Calculated properties

Calculations on MgZr2O5 [Cmcm] (-0.75% biaxial strain in the (001) plane) with GGA-PBEsol yield a strain energy per atom of 1.783 meV per atom and a half-trace of the in-plane stress tensor (compression negative) of -2.606 GPa.